DFT results

Task: estimate the r²SCAN result for cubic ZnS (F-43m) with Br on 3.12% of the S sites (8.0×10²⁰ cm⁻³) (periodic array of neutral dopants, at the undoped r2SCAN lattice, no spin-orbit coupling) (remark: the same calculation in HSE06 missed its lab check; the sampled k-points may miss some valleys).
Answer: optical effective mass of the electrons 0.458 m_e and unscreened plasma energy 1.55 eV

Task: estimate the r²SCAN result for cubic BN (F-43m) with Sn/(Sn+B) = 6.25% (5.3×10²¹ cm⁻³) (periodic array of neutral dopants, at the undoped r2SCAN lattice, no spin-orbit coupling) (remark: the same calculation in HSE06 missed its lab check).
Answer: optical effective mass of the electrons 0.589 m_e and unscreened plasma energy 3.53 eV